Computed values

PbSnCS [P3m1] / MACE-MPA-0 (machine-learned potential) (remark: doubtful: it includes the strain energy of another functional's geometry) / E_form: 0.51 eV/atom
Ge₃As₄ [P6₃/m] / DFT (PBEsol) / E_form: 0.22 eV/atom
Ag₂In₂Sn [Cm] / DFT (r2SCAN) (remark: doubtful: it includes the strain energy of another functional's geometry) / E_form: 0.09 eV/atom
TaAs2 [I4/mmm] / DFT-LDA (remark: doubtful: it includes the strain energy of another functional's geometry) / E_form: -0.33 eV/atom
CuScF4 [R-3m] / SevenNet-l3i5 (machine-learned potential) / E_form: -2.84 eV/atom
Ba₃Cr₈Bi₄ [P6₃mc] / DFT (PBE) / E_form: 0.14 eV/atom
YScGaN₃ [Imm2] / DFT (PBEsol) / E_form: -1.27 eV/atom
KLaRu2O6 [Amm2] / DFT (r2SCAN) / E_form: -1.85 eV/atom
TaZr₂C₃ [I4/mmm] / WC (remark: doubtful: it includes the strain energy of another functional's geometry) / E_form: -0.91 eV/atom
Nb₂IrCo [P4/mmm] / MACE-MPA-0 (machine-learned potential) / E_form: -0.28 eV/atom
Sc₂AlBi₃ [P6̄m2] / PBE+rVV10L (remark: doubtful: it includes the strain energy of another functional's geometry) / E_form: -0.27 eV/atom
Co₂Pd₂Si₃Ge [Pm] / MS2 (remark: doubtful: it includes the strain energy of another functional's geometry) / E_form: -0.36 eV/atom
MnAl₃O₆ [R3] / DFT (PBEsol) / E_form: -2.69 eV/atom
PbSnHfTiO6 [F-43m] / DFT (PBE) (remark: doubtful: it includes the strain energy of another functional's geometry) / E_form: -2.38 eV/atom
Bi₃AlO₆ [R3] / DFT (PBEsol) (remark: doubtful: it includes the strain energy of another functional's geometry) / E_form: -1.57 eV/atom
ordered MoTe₁.₇₅S₀.₂₅ [Cm] / PET-OMat-S (machine-learned potential) (remark: doubtful: it includes the strain energy of another functional's geometry) / E_form: -0.33 eV/atom